amorphous phosphosilicate with a 1:8 phosphorus-to-silicon atom ratio (represented by Si<sub>32</sub>P<sub>4</sub>O<sub>74</sub>), reaction P-O + HF → P-F + H-O of one molecule with one P-O bond, at one 1.58 Å bond picked for a low transition state, with the attacked P bonded to 4 O, and the leaving O to 1 P and 1 Si at an angle of 137° to the bond, with the molecule beside it, before it reacts by r2SCAN+rVV10 (remark: the glass is a bond-switching model) → atoms-in-molecules (AIM) charge on the P undergoing attack 3.79 e, Bader charge on the leaving O atom -1.59 e, net atomic charge of the molecule's F from Bader analysis -0.81 e, AIM charge on the hydrogen atom being transferred 0.76 e